Simulation summary

HSE06 predicts that TaTiZnGa [I-4m2] (on the lattice of ZrTiZnGa) has a calculated energy band gap of 0.0 eV.